the gas-phase protolysis Ni(CH2CHCH2)Cp + PH3 → Ni(PH2)Cp + CH3CHCH2 | ωB97X-D3(BJ) | r(Ni–C) of the reacting bond in the first reactant: 1.94 angstrom | Ni–C Mayer bond order in the first reactant (reacting bond): 1.96 | q(Ni) (Hirshfeld, reactant 1): 0.10 e | d(H–P) of the reacting bond in the second reactant: 1.42 angstrom | H-P Mayer BO (reacting bond, reactant 2): 0.98